- adsorbate-free, TiO₂-terminated (001) slab of tetragonal SrTiO₃, etch step NF3(g) → F (on 1 Ti) + NF2 (on 1 Ti), where the NF2 is held only through its F, with no bond from its N to the surface (NF3 breaking its N-F bond), 1.21 nm² surface cell: r2SCAN+rVV10 ΔZPE of activation from the adsorbed state -0.07 eV, zero-point correction to the apparent activation barrier, measured from the separated reactants -0.03 eV, ΔZPE of adsorption before reaction 0.04 eV
- reaction Ir(EtCp)(cod)* → Ir(cyclo[CCH2CH2CHCHCH2CH2CH])(EtCp)* + H* on Ir(111) precovered with 3.7 NH per nm², 1.61 nm² cell, cod: 1,5-cyclooctadiene: harmonic transition-state theory on rev-vdW-DF2 (remark: this method missed its lab check on clean surfaces' barriers; the search may have missed a lower arrangement of the layer; any barrier to entering the layer is left out; may be too fast, as any rise to the separated fragments isn't counted) base-10 logarithm of the reaction probability per incident gas molecule at 300 °C, if not blocked by the layer -0.3
- gas-phase ion-pair formation e⁻ + SiEt2Cl → SiEtCl⁻ + C2H5⁺ + e⁻: r2SCAN-D4//ωB97X-D3(BJ) (remark: not checked against measurements) thermodynamic threshold (T = 0 K) 9.51 eV
- gas-phase dissociative electron attachment e⁻ + MoO2Cl(NMe2) → MoOCl(NMe2) + O⁻: ωB97M-V//ωB97X-D3(BJ) (remark: not checked against measurements; a ground state's spin is unsure) thermodynamic threshold (T = 0 K) 4.81 eV
- cubic NiAl (nickel monoaluminide) (Pm-3m), freestanding 1.29-nm-thick (100)-oriented thin film, 9-atomic-layer slab, Al termination on both surfaces, ordered H overlayer adsorbed on the upper one at a coverage of 6.1 atoms/nm²: RPBE on rescaled r2SCAN geometries (remark: this method missed its lab check on elements' work functions) work function Φ averaged over both faces 4.33 eV
- m-hafnia, Ca interstitial migration, path: the lowest for long-range travel within one plane, charge +2: DFT-PBEsol (remark: a rival form or path lies close; not checked against measurements) lowest principal value of the elastic dipole difference, saddle point minus orientation-averaged ground state (positive = expansive) 5.2 eV, intermediate principal value of the saddle-point elastic dipole tensor relative to the orientation-averaged ground state (positive = expansive) 10.1 eV, largest principal value of the saddle-point elastic dipole tensor relative to the orientationally averaged ground-state dipole tensor (positive for lattice expansion) 11.7 eV
- Si dangling bond (backed by three Si) near the interface of SiO2 on Si(001) under 1.5% biaxial tension, 0.9 Å from interface 2 on the Si side: DFT-HSE06 (remark: one site in one model; one charge is only metastable; this method failed its lab check) defect level for the vertical transition from charge +1 to 0, measured from the silicon valence band edge 0.01 eV, lattice relaxation energy following the vertical +1 → 0 transition 0.20 eV, defect level for the vertical transition from charge 0 to +1, measured from the silicon valence band edge -0.31 eV, lattice relaxation energy following the vertical 0 → +1 transition 0.11 eV, configuration-coordinate difference ΔQ between the +1 and 0 charge states 2.0 amu^½ Å
- two-atom system of uncharged N and Pb in free space, lowest-energy state found, zero impact parameter, as a function of c.m. collision energy: scalar-relativistic r2SCAN (remark: not checked against measurements; lacks spin-orbit coupling, which matters here) minimum approach distance at an energy of 1 eV 1.572 Å, minimum approach distance at an energy of 3 eV 1.503 Å, minimum approach distance at an energy of 10 eV 1.362 Å, minimum approach distance at an energy of 30 eV 1.174 Å, minimum approach distance at an energy of 100 eV 0.927 Å, minimum approach distance at an energy of 300 eV 0.702 Å
- wurtzite Al0.75Sc0.25N with Ti on 18.8% of the cation sites and compensating vacancies on 6.25% of the cation sites, stress-free, one quasi-random Al24Sc12Ti9N48 cell: r2SCAN+rVV10 mean Z*_⊥(Al), perpendicular to c 2.74 e, mean transverse (Born) effective charge Z*_T of Al for displacement and polarization along c 2.92 e, mean Z*_⊥(Ti), perpendicular to c 3.85 e, mean transverse (Born) effective charge Z*_T of Ti for displacement and polarization along c 4.17 e, mean Z*_⊥(Sc), perpendicular to c 3.15 e, mean transverse (Born) effective charge Z*_T of Sc for displacement and polarization along c 3.59 e
- V_Si near the fully strained Si₀.₇₅Ge₀.₂₅/Si(001) heterointerface, z = 7.6 Å into Si₀.₇₅Ge₀.₂₅, with z = 0 at interface 1, site surrounded by 1 Ge and 3 Si nearest neighbours: DFT-HSE06 (remark: one site in one model) net spin polarization N↑ − N↓ in charge state 0 0.00 μB, shortest Si–Ge separation across the vacancy, charge state 0 2.92 Å
- Ru (0001), bare, bis(ethylcyclopentadienyl)ruthenium adsorbed on a full inhibitor layer of trichloro(propyl)silane (bound by Si(nPr)Cl3 → SiC3H7Cl* + 2 Cl*; 1.3 per nm²), less one molecule per cell,, 1.57 nm² supercell: transition-state theory on optB88-vdW//r2SCAN+rVV10 (remark: not checked against measurements; with estimated vibrations) Arrhenius activation energy of molecular desorption at 250 °C 2.64 eV, lg(k_des/s⁻¹), molecular desorption, T = 150 °C -13.0, lg(k_des/s⁻¹), molecular desorption, T = 250 °C -7.0, lg(k_des/s⁻¹), molecular desorption, T = 350 °C -2.9
- two-atom system of uncharged Zn and Ru in free space, ΔE = E_pair − ΣE_atom, lowest electronic state identified: scalar-relativistic LDA (remark: not checked against measurements) interaction potential at an internuclear distance of 1.3 Å 31.97 eV, interaction potential at an internuclear distance of 1.4 Å 20.04 eV, interaction potential at an internuclear distance of 1.5 Å 12.35 eV, interaction potential at an internuclear distance of 1.6 Å 7.056 eV, interaction potential at an internuclear distance of 1.8 Å 1.509 eV, interaction potential at an internuclear distance of 2 Å -0.597 eV
- the gas-phase dissociative electron attachment e⁻ + NEtMe → MeN=CH2 + CH3⁻, parent molecule: ethylmethylaminyl radical: CCSD(T)//ωB97X-D3(BJ) (remark: not checked against measurements) thermodynamic threshold (T = 0 K) 0.89 eV
- a-SiC:H with 42 at.% H (modeled as Si₄₀C₄₄H₆₀), one CO molecule, at the limiting constriction of one model cell, a ring with 10 Si and 10 C, centered 1.61 Å from the closest atom of the gas-free glass, tightest contact C–H at 1.85 Å: transition-state theory on r2SCAN+rVV10 (remark: not checked against measurements; the glass is a bond-switching model; for the intact gas, which may also react with the glass; uncertain by an order of magnitude or more; a real film may be far more permeable) log10 P at 25 °C for that cell (dilute-gas permeability P in mol/(m·s·Pa)) -45.9, log10 P at 200 °C for that cell (dilute-gas permeability P in mol/(m·s·Pa)) -34.7, log10 P at 400 °C for that cell (dilute-gas permeability P in mol/(m·s·Pa)) -29.0
- amorphous HfO2 on monolayer WSe2, O atom (bonded to 2 Hf at 1.93 to 1.96 Å with an angle of 111°; 1.8 Å into the amorphous HfO2 from the interface) in a stack: HSE06 on HSE06+D3(BJ) geometries (remark: one small model of the interface) IAO-derived net atomic charge q(O) in the ground state -0.72 e
- bare rutile SnO2(110), ordered monolayer of the thiol C4H10S (R-SH → RS* + H*, R = butyl, H* on a surface anion), coverage 2.33 molecules nm⁻², 1 per surface cell: rev-vdW-DF2 (remark: this kind of calculation missed its lab check; sensitive to the slab's thickness; such changes were mostly too negative) coating-induced vacuum level shift without band bending -1.33 eV
- gas-phase dissociation GaMeI2 → GaI2 + CH3: r2SCAN-D4//ωB97X-D3(BJ) (remark: not checked against measurements) BDE(0 K) 2.72 eV
- a-In–Ga–Zn–O with cation ratio In:Ga:Zn = 1:2:1, O atom (bonded to 3 Ga and 1 Zn; 3.13 Å from the defect) at an O vacancy (charge +2; the missing O was bonded to 2 Ga and 1 Zn; nearest metals Zn at 2.2 Å, Ga at 2.3 Å, Ga at 2.6 Å, Zn at 3.3 Å and Zn at 3.5 Å): DFT-r2SCAN (remark: such values missed their lab check; a learned potential made the glass) NQCC C_Q for ¹⁷O 5.04 MHz, quadrupolar asymmetry parameter η_Q 0.28
- wurtzite AlN with 16.7% In and 16.7% Gd on the cation sublattice, no applied stress, one SQS realization with cell contents Al₃₂In₈Gd₈N₄₈: r2SCAN+rVV10 effective coordination number (ECN) of Al 4.0, mean interatomic distance from Al to its bonded neighbors 1.916 Å, effective coordination number (ECN) of In 4.0, mean interatomic distance from In to its bonded neighbors 2.144 Å, effective coordination number (ECN) of Gd 4.0, mean interatomic distance from Gd to its bonded neighbors 2.247 Å
- CH₃C(CH₂)CH₃* ⟶ CH₃C(CH₂)CH₂* + H* dissociation on the mixed Ru/Si-terminated (110) facet of RuSi (CsCl type): RPBE//rev-vdW-DF2 (remark: the reactant is unbound in this method, so this means little) forward activation barrier from the adsorbed reactant 0.99 eV
- B2 ScAg (Pm-3m), (111) surface orientation, in-plane transport direction orthogonal to [10-1], no grain boundaries, purely diffuse surface scattering: r2SCAN + a Boltzmann size-effect model (remark: not checked against measurements; its bulk resistivity comes from a calculation that missed its lab check) electrical resistivity at T = 295 K for a square cross-section interconnect line with 5 nm width 40.3 uOhm cm, electrical resistivity at T = 295 K for a square cross-section interconnect line with 10 nm width 29.0 uOhm cm, electrical resistivity at T = 295 K for a square cross-section interconnect line with 20 nm width 23.8 uOhm cm
- gaseous BCl2(NMe2), name: dichloro(dimethylamino)borane: ωB97M-V//ωB97X-D3(BJ) (remark: not checked against measurements; the ion is at best metastable) negative-ion vertical detachment energy 0.59 eV
- c-silicon, C interstitial, charge 0, C2v symmetry, local vibrational mode: the 2nd highest of 2, mainly a stretch of Si-C: RPBE at r2SCAN's lattice harmonic vibrational frequency (64-site supercell, single k-point) 903 1/cm
- zinc-blende gallium(III) arsenide, arsenic–gallium divacancy, charge +1, spin 1/2, about Cs symmetry, nucleus: As with 4 Ga at 2.45 to 2.47 Å, 4.06 Å from the atom with the most spin: r2SCAN on HSE06 geometries (remark: sensitive to the k-mesh; rough, as it's sensitive to the k-mesh) C_Q(⁷⁵As) 9.36 MHz